{"formula": "H₂O₂-induced Ge–Si bond oxidation with F⁻ participation in aqueous medium for a cluster mimicking SiGe (Ge(SiH₃)₂(OH)-SiH₃)", "case": "3 extra explicit H2O, preassociated etchant at 1 mol/L, multistep oxidation", "xc": "PBE0-D3(BJ)/SMD//B3LYP-D4", "remark": "this method missed its lab check; no saddle was found, so a constrained structure stands in for it", "Gibbs energy at 25 °C of the second transition state, where the germanium–silicon bond breaks, referenced to infinitely separated reactants [kJ mol⁻¹]": 43.9, "G_rel of TS3 (Si–O formation + H transfer, 25 °C, zero at isolated reactants) [kJ mol⁻¹]": 42.0}
{"formula": "polar orthorhombic (Pca21) Hf0.75Zr0.25O2 with Sc on 12.5% of the cation sites and compensating vacancies on 3.12% of the O sites", "case": "stress-free, one quasi-random Hf21Zr7Sc4O62 cell, single domain, axis 1 the long one and 3 along the polarization as counted from fluorite", "xc": "r2SCAN", "remark": "not checked against measurements", "C44 [GPa]": 72, "C55 [GPa]": 58, "C66 [GPa]": 93}
{"formula": "(101) surface of α-cristobalite SiO₂ with 4.9 Q³ silanols/nm²", "case": "band of the Si-O stretch of OH bonded to Si and Y (one mode per cell) at the reacting site after the step Y-O-H* + HfCl4 → Y-O-HfCl3* + HCl (earlier: YCp3 binds at O-H and loses Cp as CpH, then H2O replaces the grafted group's Cp with OH, releasing CpH (twice)), slab model with a cell area of 1.6 nm²", "xc": "PBEsol", "remark": "not checked against measurements; another conformer than in r2SCAN+rVV10; one OH had gained or lost an atom beforehand, which the equation doesn't show; the product may have lower forms; rough, from few k-points", "integrated IR absorption intensity per cell, summed over both in-plane polarisations [km/mol]": 51}
{"formula": "clean AlN(101̄0) with adsorbed SiHCl₃", "case": "1.08 intact molecules per nm²", "xc": "ωB97M-V//r2SCAN+rVV10", "remark": "not checked against measurements; partly dissociated, with a bond stretched by over 18%; at best metastable, as a reacted form is lower in r2SCAN+rVV10", "ΔE_ads (negative means binding) [eV]": -3.06}
{"formula": "clean Pd(111) surface", "case": "O atom (in C5O5W; bonded to C; O-C 1.14 Å) of reacted W(CO)6 (split into C5O5W (on Pd) and CO (on Pd)), at a coverage of 0.95/nm²", "xc": "r2SCAN on r2SCAN+rVV10 geometries", "remark": "other products may be lower; a charge-transfer final state, so the main line may lie higher", "q_Bader(O) with the core hole (hole charge included) [e]": -0.70, "Bader electrons gained by the adsorbate upon core-hole creation (overestimates the charge transfer)": 0.93}
{"formula": "ordered Mg₀.₇₅Cd₀.₂₅Te", "sg": "P4̄3m", "case": "tantalum-on-cadmium substitution, ordered alloy", "xc": "r2SCAN+rVV10 with HSE06 band edges", "lower limit of the stable charge states [e]": 0.00}
{"formula": "interstitial Ge in amorphous TiB₂", "case": "atom relaxed after insertion at the largest voids, unweighted mean over sites", "xc": "PBEsol on r2SCAN geometries", "remark": "not checked against measurements; a learned potential made the glass; the glass settled further at some sites; an estimate, as the glass settled further at some sites", "solution energy relative to bulk Ge [eV]": 0.78}
{"formula": "a-In₂O₃", "case": "In atom (bonded to 4 O; 3.99 Å from the defect) at an O vacancy (charge +2; the missing O was bonded to 3 In; nearest metals In at 2.3 Å, In at 2.4 Å, In at 3.3 Å, In at 3.4 Å and In at 4.0 Å)", "xc": "HSE06 on r2SCAN geometries", "remark": "such values missed their lab check, which had only other elements; a learned potential made the glass; includes a lasting rearrangement of the glass", "¹¹⁵In nuclear quadrupole coupling constant (C_Q) [MHz]": 277}
{"formula": "clean W(110) surface", "case": "surface W atom (bonded to H and 10 W, and to C of the adsorbate; level with the adsorbate-free surface's top heavy atom; one of 2 alike) beside intact adsorbed C2H4, at a coverage of 0.88/nm²", "xc": "PBEsol ΔSCF on r2SCAN+rVV10 geometries", "remark": "its lab check passed, but had no case like this", "W 4f7/2 core-level binding energy (CLBE, Fermi-level reference, aligned to one measured peak) [eV]": 31.22, "W 4f7/2 relative binding energy (substrate line set to zero) [eV]": -0.17}
{"formula": "reaction Pt(MeCp)* → Pt(cyclo[C(CH2)CHCHCHCH])* + H* on Pt(111)", "xc": "rev-vdW-DF2", "remark": "this method puts whole depositions too far uphill; an adsorbate's ring lies on the surface, and has nearly left its metal", "surface reaction energy ΔE, each adsorbate in its own cell [eV]": -0.06}
{"formula": "dissociative electron capture by gaseous SF₅Br to give SF₅ + Br⁻", "xc": "CCSD(T)//ωB97X-D3(BJ)", "remark": "not checked against measurements", "thermochemical threshold Eth(0 K) [eV]": -1.35}
{"formula": "amorphous Ga2O3", "case": "O atom (bonded to 3 Ga; 3.62 Å from the defect) at interstitial H (charge -1; as a hydroxyl; nearest metals Ga at 2.4 Å, Ga at 2.5 Å, Ga at 2.7 Å, Ga at 3.3 Å and Ga at 3.3 Å)", "xc": "r2SCAN", "remark": "such values missed their lab check; a learned potential made the glass; metals trap two of the electrons; includes a lasting rearrangement of the glass", "¹⁷O quadrupole coupling constant (C_Q) [MHz]": 6.64, "EFG asymmetry parameter η": 0.44}
{"formula": "amorphous In-Ga-O with In:Ga = 1:5", "case": "O atom (bonded to 1 In and 2 Ga; 3.56 Å from the defect) at interstitial H (charge -1; as a hydroxyl; nearest metals Ga at 2.6 Å, In at 2.7 Å, Ga at 2.8 Å, Ga at 2.9 Å and Ga at 3.2 Å)", "xc": "r2SCAN", "remark": "such values missed their lab check; a learned potential made the glass; metals trap two of the electrons, and in HSE06 such forms are almost never as stable as charge +1; includes a lasting rearrangement of the glass", "¹⁷O quadrupole coupling constant (C_Q) [MHz]": -4.04, "EFG asymmetry parameter η": 0.83}
{"formula": "HfO₂/SiO₂ on strained Si₀.₇₅Ge₀.₂₅(001) lattice-matched in plane to Si", "case": "Si vacancy with added 3 H (charge -1; 3.2 Å into the Si0.75Ge0.25 from the Si0.75Ge0.25/SiO2 interface at the channel's upper face; nearest its centre are H at 1.0 Å, H at 1.1 Å and H at 1.2 Å) in a stack", "xc": "PBEsol on HSE06 geometries", "remark": "atoms' shifts narrowly missed their lab check; one small model of the interface; the alloy is an ordered stand-in", "change in Si 2p binding energy on introducing the defect (initial-state model, single atom, lower in value of 2 kinds of site 3.9 Å from the defect centre) [eV]": -0.36, "change in Si 2p binding energy on introducing the defect (initial-state model, single atom, higher in value of 2 kinds of site 3.9 Å from the defect centre) [eV]": -0.29, "change in Si 2p binding energy on introducing the defect (initial-state model, single atom, lower in value of 2 kinds of site 4.0 Å from the defect centre) [eV]": -0.48, "defect-induced initial-state Si 2p binding-energy shift averaged over 2 atoms 4.0 Å from the defect center (higher-valued of 2 site types at that distance) [eV]": -0.27, "change in Si 2p binding energy on introducing the defect (initial-state model, 2-atom average at 4.1 Å from the defect centre) [eV]": -0.31, "initial-state shift in the 2p binding energy of one germanium atom caused by the defect centered 4.4 Å away [eV]": -0.30}
{"formula": "amorphous InGaZnO₄ surface with 6.9 OH groups per square nanometer", "case": "reaction O-H* + Zr(NEtMe)4 → O-Zr(NEtMe)3* + HNEtMe (first ligand exchange), computational cell spanning 1.16 nm^2", "xc": "rev-vdW-DF2//r2SCAN+rVV10", "remark": "not checked against measurements; crowded by its periodic images; one patch of a glass that a learned potential made", "reactant adsorption energy (negative if bound) [eV]": -2.11}
{"formula": "perovskite-type SrTiO₃ in which bismuth replaces 2 of the strontium atoms and scandium replaces 2 of the titanium atoms in 8 formula units", "case": "single SQS, unstressed, space group Cc (No. 9)", "xc": "HSE06 on r2SCAN+rVV10 geometries", "remark": "not checked against measurements", "computed VBM–CBM gap [eV]": 3.92}
{"formula": "hydroxylated monoclinic HfO₂(1̄11) slab carrying 2.3 bridging and 2.3 terminal OH groups per square nanometer", "case": "band of the antisymmetric C-H stretch of CH3 bonded to C (2 modes per cell) at the reacting site after the step O-H* + Ru(EtCp)(dmpd) → O-Ru(EtCp)* + Hdmpd (dmpd = 2,4-dimethylpentadienyl), slab model with a cell area of 1.3 nm²", "xc": "rev-vdW-DF2", "remark": "not checked against measurements; the product may have lower forms", "surface-normal component of the infrared intensity per cell [km/mol]": 1.7}
{"formula": "aqueous cleavage of the Si-H bond of Si-H at a corner of a ten-atom cage cut from silicon and capped with H, as on a (111) face (a cluster model of silicon) by water (helped by NH3)", "case": "3 additional explicit H₂O, etchant at 1 mol L⁻¹, associative reaction path", "xc": "PBE0-D3(BJ)/SMD//B3LYP-D4", "remark": "this method missed its lab check", "relative Gibbs energy of the pre-reactive complex (25 °C, separated reactants as zero) [kJ mol⁻¹]": 26.1, "Gibbs energy of activation for TS1 measured from the separated reactants (Si-O formation and H transfer, 25 °C) [kJ mol⁻¹]": 79.6, "ΔG for forming the first intermediate, an adduct, from the separate reactants at 25 °C [kJ mol⁻¹]": 65.0, "Gibbs energy at 25 °C of the second transition state, where the silicon–hydrogen bond breaks, referenced to infinitely separated reactants [kJ mol⁻¹]": 106.4, "G_rel of intermediate 2 after bond scission and attachment of a new group to the center (25 °C, reference: separated reactants) [kJ mol⁻¹]": 86.1, "relative Gibbs energy of the post-reaction complex (25 °C, separated reactants as zero) [kJ mol⁻¹]": -20.1}
{"formula": "aqueous Ge-Si oxidation by CH3CO3H (SiGe cluster model: Ge(OH)₃-SiH₃)", "case": "stepwise oxidation mechanism, 3 additional explicit waters, etchant concentration 1 mol/L", "xc": "ωB97M-V/C-PCM//B3LYP-D4", "remark": "this method missed its lab check; ωB97M-V's barriers for Ge and SiGe are far above those from measured etch rates", "log10 of the per-bond transition state theory rate in s⁻¹ at 25 °C in 1 M etchant": 0.0}
{"formula": "amorphous oxide with a metal composition of In:Ga:Zn = 1:4:1", "case": "O atom (neighbours Ga at 1.84 Å (which has 4 O), Ga at 1.84 Å (3 O), Ga at 1.95 Å (6 O); 2.94 Å from the defect) at an O vacancy with one H 3.7 Å away (charge 0; as H on metal; the missing O was bonded to 3 Ga; the metals nearest to the vacant site are Ga at 1.5 Å, Zn at 2.1 Å, Ga at 2.6 Å, Ga at 3.1 Å and In at 4.0 Å)", "xc": "LAK on r2SCAN geometries", "remark": "a learned potential made the glass; this form is never the stable one in HSE06", "l = 0 component of the spin population in the atom's PAW augmentation sphere [electrons]": 0.006, "p-electron spin moment of the atom within its PAW sphere [electrons]": 0.073}
{"formula": "ZrSi₂ by thermal ALD from ZrF₄ (first pulse) and Si₃H₈ (second pulse) on the Si-terminated ZrSi₂(021) surface (axes c < a < b)", "case": "doses: 10 Pa for 2 s then 100 Pa for 10 s, with 5 s purges", "xc": "a mean-field microkinetic model on rev-vdW-DF2 (worse than guessing on published processes)", "remark": "this model missed its lab check; some by-products' volatility is assumed; no growth of ZrSi2; that may be false, as this functional puts deposition too far uphill", "net Si atom uptake per ALD cycle at 300 °C [atoms/nm²]": 0.13, "net Zr atom uptake per ALD cycle at 300 °C [atoms/nm²]": 0.063}
{"formula": "the product complex of the gas-phase ligand exchange TiI4 + Ga(CH3)3 → Ti(CH3)I3 + Ga(CH3)2I", "case": "singlet", "xc": "ωB97X-D3(BJ)", "scissile Ti–I bond distance [Å]": 2.76, "Mayer bond order of the Ti–I bond broken in the reaction": 0.72, "scissile Ga–C bond distance [Å]": 4.37, "Mayer bond order of the Ga–C bond broken in the reaction": 0.00, "distance between the Ti and C atoms that become bonded in the reaction [Å]": 2.01, "Mayer bond order of the new Ti–C bond made by the reaction": 1.26}
{"formula": "Nb₇B₄C₄", "sg": "Immm", "case": "r²SCAN geometry, a < b < c setting", "xc": "PBEsol + Boltzmann transport with a constant mean free path", "remark": "not checked against measurements", "transverse Lorentz-force magnetoresistance Δρ/ρ (mean over three axes, B × MFP = 100 T nm) [%]": 3.9, "transverse Lorentz-force magnetoresistance Δρ/ρ (mean over three axes, B × MFP = 1000 T nm) [%]": 94, "three-axis-averaged longitudinal orbital magnetoresistance at Bλ = 100 T·nm [%]": 2.0, "three-axis-averaged longitudinal orbital magnetoresistance at Bλ = 1000 T·nm [%]": 25}
{"formula": "wurtzite GaN", "case": "complex formed by a lithium-on-gallium substitution and an oxygen-on-nitrogen substitution, charge +1, spin 1, about C1 symmetry, nucleus: Ga with 4 N at 1.93 to 1.95 Å, 1.95 Å from the atom with the most spin, the 2nd highest in isotropic coupling's size of 3 such", "xc": "HSE06", "remark": "the isotropic part lacks core polarization", "⁶⁹Ga A-tensor eigenvalue of least magnitude [MHz]": -49.7, "⁶⁹Ga A-tensor eigenvalue of intermediate magnitude [MHz]": -51.5, "principal value of A(⁶⁹Ga) with the greatest magnitude [MHz]": -52.7}
{"formula": "diamond cubic Si", "case": "complex formed by a substitutional platinum atom and interstitial hydrogen, most stable geometry for each charge state", "xc": "r2SCAN", "remark": "the spin is unsure", "ε(0/-1) − Ev [eV]": 0.55, "rate of change with pressure of ET − EV for the (0/-1) level [meV/GPa]": -3, "d[EC − ε(0/-1)]/dP [meV/GPa]": -14}
{"formula": "C-doped antipolar Pbca Hf₀.₅Zr₀.₅O₂ (3.12% of anion sites) with charge-compensating vacancies on 3.12% of the O sites", "case": "fully relaxed Hf₁₆Zr₁₆C₂O₆₀ supercell, one special quasi-random structure", "xc": "r2SCAN+rVV10", "Bader charge of Hf (average) [e]": 2.70, "Bader charge of Zr (average) [e]": 2.64, "Bader charge of O (average) [e]": -1.36, "Bader charge of C (average) [e]": -1.95}
{"formula": "Zn4SeS3", "sg": "P-43m", "case": "Sn on Zn's site, an ordered alloy", "xc": "r2SCAN", "Bader charge of the Sn atom in charge state +2 [e]": 1.57, "Bader charge of the Sn atom in charge state +1 [e]": 1.23, "Bader charge of the Sn atom in charge state 0 [e]": 1.01}
{"formula": "Zn_Hf point defect close to the interface of amorphous HfO₂ on amorphous InGa₃Zn₂O₈", "case": "interface 1, depth 1.0 Å into a-HfO₂, 5 oxygen neighbors", "xc": "HISS", "remark": "one site in one model; a metastable level in HSE06; not converged with the cell's size; the same calculation in HSE06 missed its lab check", "(-1/-2) charge transition level above the VBM of amorphous InGa₃Zn₂O₈ [eV]": 1.87}
{"formula": "thermal ALD of TiN on N/Ti-terminated TiN(100) from Ti(CH3)2Cp2, then NH3, then H2", "case": "doses: 10 Pa for 2 s then 100 Pa for 10 s then 100 Pa for 10 s, with 5 s purges", "xc": "a mean-field microkinetic model on r2SCAN+rVV10//rev-vdW-DF2 (worse than guessing on published processes)", "remark": "this model missed its lab check; the model lacks some of a nitride's states, so a lack of growth may be false; the model has no sink for the precursor's carbon, so any that stays limits growth; no growth of TiN, with solid C favoured; that may be false, as this functional puts deposition too far uphill", "net N atom uptake per ALD cycle at 200 °C [atoms/nm²]": 0.00, "net Ti atom uptake per ALD cycle at 200 °C [atoms/nm²]": 0.00}
{"formula": "breakdown of CF₃C(O)CC(CF₃)O already adsorbed on iridium (100) into CC(CF₃)O* and CF₃CO*", "xc": "optB88-vdW//rev-vdW-DF2", "remark": "not checked against measurements", "surface reaction energy ΔE, each adsorbate in its own cell [eV]": -0.19}
{"formula": "atomic H adsorbate on the Ti(0001) slab", "case": "1.9 × 10¹⁴ H atoms/cm², lowest-energy position", "xc": "rev-vdW-DF2", "remark": "magnetic, but relaxed without spin", "z(H) − z(top atoms of clean surface) [Å]": 1.10, "distance from the hydrogen atom to its nearest titanium neighbor [Å]": 1.96, "q_Bader(H) [e]": -0.67}
{"formula": "(0001) slab of GaN in the wurtzite structure between the MoO₂ faces of shorted SrMoO₃(001) electrodes", "case": "8 cation planes thick, cubic perovskite SrMoO3 strained to fit the film, abrupt single-domain model, at the interface that the polarization points away from", "xc": "r2SCAN+rVV10", "remark": "not checked against measurements", "areal number density of film N to electrode Mo contacts [per nm²]": 8.9, "shortest distance from a film nitrogen atom to an electrode molybdenum atom [Å]": 1.90, "average N(film)–Mo(electrode) contact distance [Å]": 2.19, "areal number density of film Ga to electrode Mo contacts [per nm²]": 11.4, "shortest distance from a film gallium atom to an electrode molybdenum atom [Å]": 2.83, "average Ga(film)–Mo(electrode) contact distance [Å]": 3.10}